Calculated properties

Formula; Case; Functional; Remark; C_Q(¹⁷O) [MHz]
a-InGaZnO4 at a low density of 4.75 g/cm³; "O atom (bonded to 2 In and 2 Zn; 3.31 Å from the defect) at interstitial H (charge +1; as a hydroxyl; nearest metals Zn at 2.4 Å, In at 2.5 Å, Zn at 2.8 Å, Zn at 2.9 Å and Ga at 3.2 Å)"; LAK on r²SCAN geometries; "such values missed their lab check; a learned potential made the glass; includes a lasting rearrangement of the glass"; -2.60